DFT results

A neutral Bi vacancy in Bi2O2Se3Sr2 (C2/m) (Bi-rich) was studied in r²SCAN, where its defect formation enthalpy ΔHf equals 3.9 eV.
Within r²SCAN, a neutral Hf vacancy in AlHf3N (Cmcm) (8f (0, 0.37, 0.04), under hafnium-rich growth conditions) is found to have a defect formation enthalpy ΔHf of 3.4 eV.
Within r2SCAN+rVV10, a neutral Sb vacancy in cubic gallium antimonide (Sb-rich) (remark: ends as Ga on Sb's site beside a vacancy of Ga) is found to have a defect formation enthalpy ΔHf of 2.7 eV.
Within r²SCAN, a neutral Rh vacancy in EuP2Rh2 (I4/mmm) (Rh-rich) is found to have a defect formation enthalpy ΔHf of 1.1 eV.
Within r²SCAN, a neutral F vacancy in CaCuFSe (P4/nmm) (F-rich) is found to have a defect formation enthalpy ΔHf of 6.8 eV.
Within r²SCAN, a neutral Ba vacancy in Ba2YAg5S6 (C2/m) (Ba-rich) is found to have a defect formation enthalpy ΔHf of 6.4 eV.
Within r2SCAN+rVV10, a neutral Br vacancy in scandium oxybromide (Pmmn) (Br-rich) is found to have a defect formation enthalpy ΔHf of 3.9 eV.
Within r²SCAN, a neutral O vacancy in magnesium metagermanate ilmenite (O-rich) is found to have a defect formation enthalpy ΔHf of 5.4 eV.
A neutral W vacancy in B4Mn2W (Immm) (W-rich) was studied in r²SCAN, where its defect formation enthalpy ΔHf equals 0.2 eV.
Within r²SCAN, a neutral Si vacancy in CoNi3Si4 (P21/m) (2e (0.18, 0.25, 0.46), Si-rich environment) is found to have a defect formation enthalpy ΔHf of 2.0 eV.
A neutral O vacancy in Sc2WO6 (P42/mnm) (site 4f at 0.29 0.29 0, O-rich) was studied in r²SCAN, where its defect formation enthalpy ΔHf equals 6.0 eV.
Within r²SCAN, a neutral Ni vacancy in lanthanum nickel borocarbide (I4/mmm) (Ni-rich) is found to have a defect formation enthalpy ΔHf of 1.4 eV.